| crystal | symmetry | method | result |
|---|---|---|---|
| HgMo$_3$Te$_3$ | P6$_3$/m | r2SCAN | formation enthalpy -0.2 eV per atom |
| CeGd$_2$As$_3$ | P$\bar{3}$m1 | r2SCAN | formation enthalpy -1.7 eV per atom |
| FeRuF$_6$ | R$\bar{3}$ | r²SCAN+U | formation enthalpy -2.2 eV per atom |
| AgYS$_2$ | I4$_1$md | PBE | volumetric mass density 4.87 g/cm^3; decomposition energy (negative if stable) 29 meV per atom; atomization energy per atom 4.54 eV per atom |